## gas-phase reaction AlH(CH3)Br → Al(CH3) + HBr
PBE0-D3(BJ) results
remark: the same calculation in ωB97M-V missed its lab check on main-group barriers; the saddle lies below the separated products
enthalpy of activation at 298 K for a single step: 259.8 kJ/mol
one-step entropy of activation (298 K, 1 bar): 0 J/(mol K)

## gas-phase reaction SnCl3(NHtBu) → SnCl3(NH2) + Me2C=CH2
ωB97M-V//PBE0-D3(BJ) results
remark: not checked against measurements
ΔH‡ (298 K), one step: 271.0 kJ/mol
Gibbs activation energy of the one-step reaction at 298 K and 1 bar: 266 kJ/mol
Gibbs activation energy of the one-step reaction at 500 K and 1 bar: 263 kJ/mol
Gibbs activation energy of the one-step reaction at 700 K and 1 bar: 261 kJ/mol

## the gas-phase reaction Ta(NtBu)H(NEt2)2 → Ta(NtBu)(NEt2) + HNEt2
ωB97M(2)//PBE0-D3(BJ) results
remark: not checked against measurements; the saddle lies below the separated products
ΔH‡ (298 K), one step: 240.3 kJ/mol

## the gas-phase reaction W(OtBu)5 → W(OH)(OtBu)4 + Me2C=CH2
ωB97M-V results
remark: not checked against measurements; the functionals disagree widely
ΔH‡ (298 K), one step: 164.9 kJ/mol
Gibbs activation energy of the one-step reaction at 298 K and 1 bar: 164 kJ/mol
Gibbs activation energy of the one-step reaction at 500 K and 1 bar: 164 kJ/mol
Gibbs activation energy of the one-step reaction at 700 K and 1 bar: 164 kJ/mol
activation entropy ΔS‡ at T = 298 K and p = 1 bar for a single step: 2 J/(mol K)

## gas-phase reaction SiH3Et → SiH2 + C2H6
ωB97M(2)//PBE0-D3(BJ) results
remark: the same calculation in ωB97M-V missed its lab check
ΔH‡ (298 K), one step: 296.6 kJ/mol

## the gas-phase reaction BCl2(OMe) → BHCl2 + HCHO
ωB97M(2)//PBE0-D3(BJ) results
remark: not checked against measurements
ΔH‡ (298 K), one step: 280.1 kJ/mol

## gas-phase reaction CH2CHOH → CH2CO + H2
r2SCAN-D4//PBE0-D3(BJ) results
remark: the same calculation in ωB97M-V missed its lab check on main-group barriers
enthalpy of activation at 298 K for a single step: 325.0 kJ/mol

## gas-phase reaction Rh(acac)3 + H2 → RhH(acac)2 + Hacac, acac: acetylacetonato
ωB97M(2)//PBE0-D3(BJ) results
remark: not checked against measurements; oxidative addition wasn't searched
one-step enthalpic barrier at 298 K, measured from the isolated reactants: 166.5 kJ/mol

## the gas-phase reaction Bi(OMe)3 + NH3 → Bi(NH2)(OMe)2 + MeOH
ωB97M-V//PBE0-D3(BJ) results
remark: not checked against measurements; the barrier from the reactants' complex may be much higher
one-step enthalpic barrier at 298 K, measured from the isolated reactants: 36.7 kJ/mol
one-step Gibbs free energy barrier at 298 K and 1 bar relative to the separated reactants: 79 kJ/mol
one-step Gibbs free energy barrier at 500 K and 1 bar relative to the separated reactants: 110 kJ/mol
one-step Gibbs free energy barrier at 700 K and 1 bar relative to the separated reactants: 141 kJ/mol

## gas-phase reaction MoO2Br2 + Si(OH)2(OSiH3)2 → MoO2(OSi(OH)(OSiH3)2)Br + HBr, second reactant: a molecular model of a geminal silanol; surface modeled: silica
PBE0-D3(BJ)//ωB97X-D3(BJ) results
remark: not checked against measurements; another of the model's groups binds in the highest saddle, which may lie too low
ΔH‡(298 K) relative to separated reactants on the singlet surface: 25.7 kJ/mol

## gas-phase oxidative addition Ru(chd)(CO)2 + CH4 → RuH(CH3)(chd)(CO)2, chd: 1,3-cyclohexadiene
PW6B95-D3(BJ)//ωB97X-D3(BJ) results
remark: the same calculation in ωB97M-V missed its lab check on activation energies
ΔH‡(298 K) relative to separated reactants on the singlet surface: 74.8 kJ/mol

## exchange reaction BCl3(g) + Si2H6(g) → BHCl2(g) + SiH3SiH2Cl(g)
PBE0-D3(BJ)//ωB97X-D3(BJ) results
remark: not checked against measurements
ΔH‡(298 K) relative to separated reactants on the singlet surface: 82.5 kJ/mol

## gas-phase reaction SiHCl3 + NH3 → SiCl3(NH2) + H2
ωB97M-V//PBE0-D3(BJ) results
remark: not checked against measurements; the barrier from the reactants' complex may be much higher
one-step enthalpic barrier at 298 K, measured from the isolated reactants: 154.3 kJ/mol
one-step Gibbs free energy barrier at 298 K and 1 bar relative to the separated reactants: 197 kJ/mol
one-step Gibbs free energy barrier at 500 K and 1 bar relative to the separated reactants: 227 kJ/mol
one-step Gibbs free energy barrier at 700 K and 1 bar relative to the separated reactants: 256 kJ/mol

## gas-phase reaction V(OMe)4 → VH(OMe)3 + HCHO
ωB97M-V//PBE0-D3(BJ) results
remark: not checked against measurements; the saddle lies below the separated products
ΔH‡ (298 K), one step: 214.5 kJ/mol
Gibbs activation energy of the one-step reaction at 298 K and 1 bar: 215 kJ/mol
Gibbs activation energy of the one-step reaction at 500 K and 1 bar: 214 kJ/mol
Gibbs activation energy of the one-step reaction at 700 K and 1 bar: 211 kJ/mol

## gas-phase reaction SiCl3(CH2CH2CH3) + Si(NH2)4 → SiCl2(NH2)(CH2CH2CH3) + SiCl(NH2)3, second reactant: a molecular model of an amino group; surface modeled: silicon nitride
r2SCAN-D4//ωB97X-D3(BJ) results
remark: not checked against measurements; part of the path wasn't followed, so the barrier may be higher
ΔH‡(298 K) relative to separated reactants on the singlet surface: 68.4 kJ/mol

## the gas-phase reaction Al(CH3)ClI → AlI + CH3Cl
ωB97M-V//PBE0-D3(BJ) results
remark: this method missed its lab check on main-group barriers; the program warned about an electronic state
enthalpy of activation at 298 K for a single step: 424.5 kJ/mol

## gas-phase reaction Pb(OEt)4 → PbH(OEt)3 + MeCHO
ωB97M(2)//PBE0-D3(BJ) results
remark: not checked against measurements
ΔH‡ (298 K), one step: 182.3 kJ/mol

## gas-phase reaction RuCp(dmpd) + H2 → RuCpH + Hdmpd, dmpd: 2,4-dimethylpentadienyl
PBE0-D3(BJ) results
remark: not checked against measurements; the saddle lies below the separated products; oxidative addition wasn't searched
one-step enthalpic barrier at 298 K, measured from the isolated reactants: 170.3 kJ/mol
Eyring activation entropy of one step at 298 K and 1 bar, with separated reactants as reference: -113 J/(mol K)

## gas-phase reaction Ru(tmm)(CO)2 + Si(NH2)(OSiH3)3 → RuH(NHSi(OSiH3)3)(tmm)(CO)2, second reactant: a molecular model of an amino group on oxide; surface modeled: silicon oxynitride; tmm: trimethylenemethane
r2SCAN-D4//ωB97X-D3(BJ) results
remark: not checked against measurements
activation enthalpy at 298 K relative to the separated reactants on the triplet surface: 170.0 kJ/mol

## gas-phase reaction TaH5 + NH3 → TaH4(NH2) + H2
ωB97M(2)//ωB97M-V results
remark: not checked against measurements; the reactants first form a complex; the barrier from the reactants' complex may be much higher
one-step enthalpic barrier at 298 K, measured from the isolated reactants: -40.6 kJ/mol

## the gas-phase addition MoOCl4 + SiH2Cl2 → Mo(SiH2ClO)Cl5
CCSD(T)//ωB97X-D3(BJ) results
remark: not checked against measurements; its basis overbinds saddles with such heavy atoms, so the barrier is probably too low
ΔH‡(298 K) relative to separated reactants on the singlet surface: 113.0 kJ/mol

## the gas-phase protolysis SiHCl3 + CH3CH(CH3)OH → SiCl3OCH(CH3)2 + H2
PW6B95-D3(BJ)//ωB97X-D3(BJ) results
remark: the same calculation in ωB97M-V missed its lab check on activation energies
ΔH‡(298 K) relative to separated reactants on the singlet surface: 105.4 kJ/mol

## silylation channel of the gas-phase Zn(CH3)2 + SiH4 reaction leading to Zn(SiH3)(CH3) + CH4
CCSD(T)//ωB97X-D3(BJ) results
remark: not checked against measurements; its basis overbinds saddles with such heavy atoms, so the barrier is probably too low
ΔH‡(298 K) relative to separated reactants on the singlet surface: 180.1 kJ/mol

## protolysis reaction TiF4(g) + HN(CH3)2(g) → Ti(N(CH3)2)F3(g) + HF(g)
PW6B95-D3(BJ)//ωB97X-D3(BJ) results
remark: the same calculation in ωB97M-V missed its lab check on activation energies; the saddle lies below the separated products
ΔH‡(298 K) relative to separated reactants on the singlet surface: 59.9 kJ/mol

## gas-phase reaction SiH2(CH3)2 → SiHCH3 + CH4
ωB97M-V//PBE0-D3(BJ) results
remark: this method missed its lab check on main-group barriers
enthalpy of activation at 298 K for a single step: 310.6 kJ/mol

## gas-phase reaction Al(CH3CH(CH3)O)(C2H5)2 → AlH(CH3CH(CH3)O)(C2H5) + C2H4
r2SCAN+rVV10//PBE0-D3(BJ) results
remark: the same calculation in ωB97M-V missed its lab check on main-group barriers
enthalpy of activation at 298 K for a single step: 130.6 kJ/mol

## gas-phase reaction SiH(NMe2)3 + H2O → SiH(NMe2)2(OH) + HNMe2
ωB97M(2)//PBE0-D3(BJ) results
remark: not checked against measurements; the barrier from the reactants' complex may be much higher
one-step enthalpic barrier at 298 K, measured from the isolated reactants: 68.5 kJ/mol

## gas-phase reaction SiH3Cl + H2O → SiH3(OH) + HCl
PBE0-D3(BJ) results
remark: not checked against measurements; the barrier from the reactants' complex may be much higher
one-step enthalpic barrier at 298 K, measured from the isolated reactants: 76.6 kJ/mol
Eyring activation entropy of one step at 298 K and 1 bar, with separated reactants as reference: -138 J/(mol K)

## gas-phase reaction Hf(MeCp)2(CH3)2 + SiH3OH → Hf(OSiH3)(MeCp)2(CH3) + CH4, second reactant: a molecular model of a lone silanol, in its smallest model; surface modeled: silica
ωB97M-V//ωB97X-D3(BJ) results
remark: not checked against measurements
ΔH‡(298 K) relative to separated reactants on the singlet surface: 10.9 kJ/mol

## gas-phase reaction BMe2(NEtMe) → BMe2(NHMe) + C2H4
ωB97M-V//PBE0-D3(BJ) results
remark: not checked against measurements
ΔH‡ (298 K), one step: 338.4 kJ/mol
Gibbs activation energy of the one-step reaction at 298 K and 1 bar: 339 kJ/mol
Gibbs activation energy of the one-step reaction at 500 K and 1 bar: 339 kJ/mol
Gibbs activation energy of the one-step reaction at 700 K and 1 bar: 338 kJ/mol

## the gas-phase reaction Co(iPr-amd)2 + NH3 → Co(NH2)(iPr-amd) + HiPr-amd, iPr-amd: N,N'-diisopropylacetamidinato
ωB97M-V//PBE0-D3(BJ) results
remark: not checked against measurements; the saddle lies below the separated products; the reactants first form a complex; the barrier from the reactants' complex may be much higher
one-step enthalpic barrier at 298 K, measured from the isolated reactants: -10.0 kJ/mol
one-step Gibbs free energy barrier at 298 K and 1 bar relative to the separated reactants: 42 kJ/mol
one-step Gibbs free energy barrier at 500 K and 1 bar relative to the separated reactants: 76 kJ/mol
one-step Gibbs free energy barrier at 700 K and 1 bar relative to the separated reactants: 110 kJ/mol

## gas-phase formation of W(HCOO)Cl4 and HCl from WCl5 and HCOOH by protonolysis
PW6B95-D3(BJ)//ωB97X-D3(BJ) results
remark: the same calculation in ωB97M-V missed its lab check on activation energies; strong spin-orbit coupling is left out
activation enthalpy ΔH‡ at 298 K for the doublet pathway from isolated reactants: 7.2 kJ/mol